Compound & Theory & Remark & Hopping rate per path in the easiest direction at 25 °C [s⁻¹] & Hopping rate per path in the easiest direction at 100 °C [s⁻¹] & Hopping rate per path in the easiest direction at 250 °C [s⁻¹] & Hopping rate per path in the easiest direction at 400 °C [s⁻¹] \\
\hline
single Mo adatom on the Ru_0.75Sn_0.25 top layer of Ru(0001) & transition-state theory on PBEsol & not checked against measurements; the added element's arrangement is assumed & 1.2e-16 & 6.3e-11 & 0.00020 & 0.82 \\
individual Co adatom on Cu(111) in the presence of 0.25 ML of coadsorbed S & transition-state theory on r2SCAN+rVV10 & not checked against measurements; the added element's arrangement is assumed & 23000 & 1.1e+06 & 8.7e+07 & 9.9e+08 \\